| formula | case | theory | remark | energy of segregation from the center of the slab (negative if exothermic) [eV per N] |
|---|---|---|---|---|
| t-HfO2 (101) slab in vacuum (P42/nmc, 6 cation layers) | indexed on a 3.6 × 3.6 × 5.2 Å cell, bare, doped with 1 N for O and 1 F for O per 45 Å² cell, dopants in the second cation layer | one-shot HSE06 on r²SCAN+rVV10 orbitals and geometries | the same calculation in r2SCAN+rVV10 missed its lab check; includes the doped film's leaving its phase; the doped film is only metastable with the dopants in the middle | -1.434 |
| freestanding ZrO2 membrane with (100) faces and 6 cation layers, derived from the polar oIII polymorph (Pca2_1) | polar axis c, 1×2 cell, bare, doped with 2 N for O and 1 O vacancy per 51 Å² cell, dopants in the outermost cation layer | r²SCAN on r²SCAN+rVV10 geometries | the same calculation in r2SCAN+rVV10 missed its lab check; the doped film is only metastable; the doped film is only metastable with the dopants in the middle | -0.322 |
| freestanding Hf0.5Zr0.5O2 membrane with (100) faces and 6 cation layers, derived from the polar oIII polymorph (Pca2_1) | polar axis c, Hf and Zr in alternate planes, 1×2 cell, bare, doped with 2 N for O and 1 O vacancy per 51 Å² cell, dopants in the outermost cation layer at the face with the lower vacuum level before doping | r²SCAN on r²SCAN+rVV10 geometries | the same calculation in r2SCAN+rVV10 missed its lab check; the doped film is only metastable; the doped film is only metastable with the dopants in the middle | -0.398 |